DFT results

We ran revPBE on Pb on the Bi site (4-fold site) in Pt2Bi3 (P63/mmc) (16.7% Pb) and found that its electronic density of states near the Fermi level (within about 0.4 eV) is 0.499 states/eV per atom. When monoclinic barium bismuthate (C2/m) is calculated with r2SCAN meta-GGA, the electronic density of states near the Fermi level (within about 0.4 eV) is 0.048 states/eV per atom. When ruthenium(III) oxide (C2/c) is calculated with r2SCAN meta-GGA, the electronic density of states near the Fermi level (within about 0.4 eV) is 0.330 states/eV per atom. We ran DFT (PBEsol) on NbWSSe3 (P3m1) (remark: doubtful) and found that its electronic density of states near the Fermi level (within about 0.4 eV) is 0.409 states/eV per atom. We ran DFT-LDA on Ni on the Rh site in Ru3RhAl4 (Im-3m) (1 in 4) and found that its electronic density of states near the Fermi level (within about 0.4 eV) is 0.626 states/eV per atom. We ran r2SCAN meta-GGA on NaAgSc2Te2Se2 (P4/mmm) and found that its electronic density of states near the Fermi level (within about 0.4 eV) is 0.246 states/eV per atom and its energy relative to the composition-weighted average of NaAgSc2Te4 and NaAgSc2Se4 in their P4/mmm forms is 26.93 meV/atom. When a 2D form of HfZrVSe6 is calculated with MS2, the electronic density of states near the Fermi level (within about 0.4 eV) is 0.280 states/eV per atom, the spin polarisation near the Fermi level is 64.51 % and the maximum spin magnetic moment on a single atom is 1.362 Bohr magnetons. When Bi substituting for P (next to 6 Mn and 3 Ni) in Mn3Ni3AsP2 (P-6) (16.7% Bi) is calculated with DFT (PBEsol), the electronic density of states near the Fermi level (within about 0.4 eV) is 0.688 states/eV per atom, the spin polarisation near the Fermi level is -44.61 %, the total spin magnetic moment of the cell is 21.12 Bohr magnetons and the maximum spin magnetic moment on a single atom is 2.607 Bohr magnetons. We ran DFT (PBEsol) on Zr on the La site in D03 Mg3La (1 in 8) (remark: doubtful) and found that its electronic density of states near the Fermi level (within about 0.4 eV) is 0.519 states/eV per atom. We ran r2SCAN+rVV10 on L12 Pd3Au (remark: doubtful) and found that its electronic density of states near the Fermi level (within about 0.4 eV) is 1.085 states/eV per atom. We ran r2SCAN meta-GGA on a neutral vacant N site in Ti4C3N (R-3m) (32-atom cell) and found that its electronic density of states near the Fermi level (within about 0.4 eV) is 0.214 states/eV per atom. When rock-salt zirconium nitride (Fm-3m) is calculated with r2SCAN meta-GGA, the electronic density of states near the Fermi level (within about 0.4 eV) is 0.308 states/eV per atom. When Hf on the Ta site in TaNbN2 (P-6m2) (1 in 9) is calculated with r2SCAN+SOC, the electronic density of states near the Fermi level (within about 0.4 eV) is 0.208 states/eV per atom. When F on the N site (next to 3 Hf and 3 Zr) in HfZrTiN3 (P3m1) (1 in 12) is calculated with DFT (PBEsol), the electronic density of states near the Fermi level (within about 0.4 eV) is 0.370 states/eV per atom. When neutral antisite Co on the Al sublattice (site 2 of 2) in TiCo3Al2 (Pmma) (24-atom cell) is calculated with DFT (PBE), the electronic density of states near the Fermi level (within about 0.4 eV) is 0.620 states/eV per atom, the spin polarisation near the Fermi level is 2.95 %, the total spin magnetic moment of the cell is 7.079 Bohr magnetons and the maximum spin magnetic moment on a single atom is 1.613 Bohr magnetons. When WMoGe4 (Cmme) is calculated with DFT (PBE), the electronic density of states near the Fermi level (within about 0.4 eV) is 0.246 states/eV per atom. We ran LAK on P substituting for Si (site 2 of 4) in CSi7 (P-4m2) (1 in 28) and found that its electronic density of states near the Fermi level (within about 0.4 eV) is 0.104 states/eV per atom. When molybdenum phosphide (P-6m2) (under -0.8% of biaxial strain in the (0001) plane) is calculated with DFT (PBEsol), the electronic density of states near the Fermi level (within about 0.4 eV) is 0.395 states/eV per atom. We ran LAK on Ni7Si4 (P-6m2) (remark: doubtful: the average over energy may be far from the value at the Fermi level itself, and can even change the other way) and found that its electronic density of states near the Fermi level (within about 0.4 eV) is 0.486 states/eV per atom. When Cd on the Sn site (site 4 of 4) in Ag5CuSn2 (Pm) (12.5% Cd) is calculated with DFT (PBEsol), the electronic density of states near the Fermi level (within about 0.4 eV) is 0.277 states/eV per atom. We ran MS2 on Cd substituting for In (site 2 of 2) in Sc3In2Ga3 (P-6m2) (25% Cd) and found that its electronic density of states near the Fermi level (within about 0.4 eV) is 0.757 states/eV per atom. When Br on the S site (next to 3 Ta) in WTaS4 (P-6m2) (1 in 16) is calculated with DFT (PBE), the electronic density of states near the Fermi level (within about 0.4 eV) is 0.245 states/eV per atom. When B2 LiMg (Pm-3m) is calculated with r2SCAN meta-GGA, the electronic density of states near the Fermi level (within about 0.4 eV) is 0.391 states/eV per atom. We ran MS2 on Be2GaTi3 (P-3m1) and found that its electronic density of states near the Fermi level (within about 0.4 eV) is 0.617 states/eV per atom. When a neutral Ir-on-Al antisite (next to 4 Ag and 8 Al) in IrAgCuAl9 (P4mm) (24-atom cell) is calculated with DFT (PBE), the electronic density of states near the Fermi level (within about 0.4 eV) is 0.343 states/eV per atom. When ThSiS (I4/mmm) is calculated with r2SCAN+SOC (remark: doubtful), the electronic density of states near the Fermi level (within about 0.4 eV) is 0.171 states/eV per atom. We ran DFT (PBEsol) on neutral B at an interstitial site in molybdenum mononitride (P63/mmc) (32-atom cell) and found that its electronic density of states near the Fermi level (within about 0.4 eV) is 0.360 states/eV per atom. When neutral antisite Ge on the Si sublattice (site 7 of 7) in Sn2Ge3Si7 (P3m1) (36-atom cell) is calculated with r2SCAN meta-GGA, the electronic density of states near the Fermi level (within about 0.4 eV) is 0.088 states/eV per atom. When substitutional Ag (site 1 of 2) in germanium (P63/mmc) (1 in 36) is calculated with DFT-LDA, the electronic density of states near the Fermi level (within about 0.4 eV) is 0.455 states/eV per atom. When C on the N site in dicalcium nitride (R-3m) (8.33% C) is calculated with DFT (PBE), the electronic density of states near the Fermi level (within about 0.4 eV) is 0.329 states/eV per atom. We ran r2SCAN meta-GGA on Hf2Ti3NbN6 (C2/m) and found that its electronic density of states near the Fermi level (within about 0.4 eV) is 0.405 states/eV per atom. When TiNiSi4 (R-3m) is calculated with DFT (PBE), the electronic density of states near the Fermi level (within about 0.4 eV) is 0.344 states/eV per atom.